Simulation summary

We ran DFT-PBEsol on Au substituting for Ni in Ni3In (P63/mmc) (1 in 18) and found that its DOS within ~0.4 eV of EF is 1.180 states/eV per atom and its largest single-site spin moment (m_max) is 0.147 μ_B.
When Nb substituting for Ta in TaIr (P4/mmm) (25% Nb) is calculated with DFT (LDA), the DOS within ~0.4 eV of EF is 0.751 states/eV per atom.